DFT-PBEsol run on Pd6 Pt2 V1(100) in Fmmm, film thickness 3.8 Å (remark: doubtful) finished: DOS near EF (about ±0.2 eV) = 1.144 states/eV per atom